Ru3Ni3Ge2Si2 [Cm, monoclinic], +1% (010) biaxial strain, out-of-plane dimension fixed by HSE06 → mean density of states in a window of roughly ±0.2 eV centred on E_F 0.340 states/eV per atom, strain energy E_s 3.170 meV atom⁻¹, mean in-plane normal stress in the tension-positive convention 3.685 GPa